tetragonal GaInN₂ (I4̄2d)
functional: G0W0@r2SCAN (with r2SCAN's spin-orbit coupling added)
calculated G0W0+SOC direct band gap: 1.49 eV
calculated G0W0+SOC direct–fundamental gap difference: 0.00 eV